Computed values

When RuAl(110) on B-ended NbB2(0001) (aluminium diboride structure) is calculated with r²SCAN+rVV10, the work of separation is 4.42 J/m², the work of adhesion (at most twice the metal's surface energy) is 4.42 J/m², the contact angle is 50 degrees and the spacing is 1.76 Å.
We ran r²SCAN+rVV10 on molybdenum (110) on a La-terminated lanthanum oxyorthosilicate (010) substrate (remark: this method failed a lab check: a work of adhesion's change between two substrates) and found that its work of separation is 1.35 J/m², its work of adhesion (at most twice the metal's surface energy) is 1.35 J/m² and its contact angle is 127 degrees.
When the cubic BaNbO3 (110)/orthorhombic AlInN2 (100) [wurtzite (11-20)] interface is calculated with r²SCAN+rVV10 (remark: this method failed a lab check: work of separation), the work of separation is 1.90 J/m².
We ran r²SCAN+rVV10 on the α-Tl (0001)/tetragonal pentamolybdenum trisilicide (110) interface and found that its work of separation is 1.94 J/m², its shortest distance across is 2.91 Å and its contact potential is -1.02 eV.